Computed values

compound; system; functional; result
pre-reaction complex of the gas-phase ligand exchange Ta(CH3)F4 + Al(CH3)3 → Ta(CH3)2F3 + Al(CH3)2F; singlet state; ωB97X-D3(BJ); "distance between the Al and F atoms that become bonded in the reaction 2.04 Å; Al–F Mayer BO (bond made in the reaction) 0.26"
transition structure for formation of IrH4F2 and AlH2F via gas-phase ligand exchange of IrH3F3 with AlH3; on the quartet potential energy surface; ωB97X-D3(BJ); "forming Al–F bond length 1.76 Å; Mayer bond order (MBO) of the Al–F bond being formed 0.76"